Simulation summary

According to DFT (PBE), substitutional Ga on the Cd site in rhombohedral PtCdF<sub>6</sub> in R-3, rhombohedral (1 in 4) has an a-axis lattice constant of 5.241 Å, a cell parameter along the c axis of 14.57 Å, an average nearest-neighbor distance at the 6-coordinate dopant site of 1.982 Å and a ΔV<sub>atom</sub>/V<sub>atom</sub> of -2.132 %.
According to PBE0@PBE, a nanosheet of 1T-hafnium(IV) selenide in P-3m1, trigonal (2 layers) has a calculated electronic band gap of 1.87 eV. Experiment gives bulk HfSe2 (CdI2 type, P-3m1) a band gap of 1.13 eV (indirect, optical absorption).
According to DFT (PBE), a neutral C vacancy in ZrHfCN in R3m (28-atom cell, from the pure elements) has a formation energy E<sub>f</sub> of 1.77 eV.
According to SCAN, a neutral Ru-on-Ir antisite (site 3 of 3) in Ru3Ir5 in Amm2 (32-atom cell) has a DOS near E<sub>F</sub> (about ±0.4 eV) of 0.930 states/eV per atom.